Computed values

Task: estimate the DFT-r2SCAN result for Au on Zn's site in wurtzite ZnO (P63mc) (charge -1, atom: Zn with 4 O at 1.90 to 2.02 Å, 3.9 Å from the defect).
Answer: ground-state Bader charge of Zn 1.27 e and change in Zn Bader charge relative to the perfect crystal 0.00 e

Task: estimate the DFT-r2SCAN result for a Se dopant on an O site in IGZO (P2/m) (Ga and Zn ordered in rows, charge +2, on the O site with 2 Ga at 1.90 Å and 2 Zn at 1.99 to 2.34 Å, atom: Zn with 3 O at 1.84 to 2.01 Å and 1 Se at 2.32 Å, 2.3 Å from the defect).
Answer: ground-state Bader charge of Zn 1.19 e and change in Zn Bader charge relative to the perfect crystal -0.14 e